## Na on Mo's site in amorphous MoN, mean over sites
PBEsol on r²SCAN geometries results
remark: not checked against measurements; a learned potential made the glass; some hops end in hardly any well; only 1 site gave a value; sites were chosen for an easy hop of the host's atom
activation energy of the vacancy hop relative to Mo's own (barrier difference less binding): -1.96 eV